Calculated properties

DFT (r2SCAN) run on reduced-density amorphous InGaZnO4 (ρ = 5.53 g cm⁻³), O atom (bonded to 2 In and 1 Ga; 3.10 Å from the defect) at an O vacancy (charge 0; the missing O was bonded to 1 In, 1 Ga and 2 Zn; nearest metals Ga at 1.6 Å, Zn at 1.8 Å, In at 2.2 Å, Zn at 2.6 Å and Ga at 3.5 Å) (remark: not checked against measurements; a learned potential made the glass; with the core hole its sign may differ) finished: initial-state contribution to the O 1s binding energy shift from the average over O atoms in the defect-free film = -0.25 eV, initial-state oxygen 1s core-electron binding energy minus that of the same atom without the defect = -0.22 eV
DFT (r2SCAN) run on amorphous In-Ga-Zn oxide (In:Ga:Zn = 2:2:1), O atom (bonded to 1 In, 1 Ga and 1 Zn; 2.23 Å from the defect) at interstitial H (charge +1; as a hydroxyl; nearest metals Ga at 2.4 Å, In at 2.6 Å, In at 2.7 Å, In at 3.0 Å and Ga at 3.3 Å) (remark: not checked against measurements; a learned potential made the glass; includes a lasting rearrangement of the glass; without the cell's charged background, about 0.2 eV higher per unit of positive charge; with the core hole its sign may differ) finished: initial-state contribution to the O 1s binding energy shift from the average over O atoms in the defect-free film = -0.04 eV, initial-state oxygen 1s core-electron binding energy minus that of the same atom without the defect = 0.00 eV
DFT (r2SCAN) run on Ga2O3 in the amorphous phase, O atom (bonded to 3 Ga; to 4 Ga without the defect; 3.02 Å from the defect) at interstitial H (charge -1; as a hydroxyl; nearest metals Ga at 2.6 Å, Ga at 2.6 Å, Ga at 2.8 Å, Ga at 2.8 Å and Ga at 2.9 Å) (remark: not checked against measurements; a learned potential made the glass; metals trap two of the electrons, and in HSE06 such forms are almost never as stable as charge +1; without the cell's charged background, about 0.2 eV higher per unit of positive charge; with the core hole its sign may differ) finished: initial-state contribution to the O 1s binding energy shift from the average over O atoms in the defect-free film = -0.28 eV, initial-state oxygen 1s core-electron binding energy minus that of the same atom without the defect = -0.18 eV
DFT (r2SCAN) run on amorphous indium-zinc oxide (1:1 In:Zn), O atom (bonded to 4 In; 2.87 Å from the defect) at an O vacancy holding one H (charge +1; as H on metal; the missing O was bonded to 4 In; nearest metals In at 2.1 Å, In at 2.1 Å, In at 2.4 Å, In at 2.5 Å and In at 3.6 Å) (remark: not checked against measurements; a learned potential made the glass; without the cell's charged background, about 0.2 eV higher per unit of positive charge; with the core hole its sign may differ) finished: initial-state contribution to the O 1s binding energy shift from the average over O atoms in the defect-free film = -0.08 eV, initial-state oxygen 1s core-electron binding energy minus that of the same atom without the defect = 0.17 eV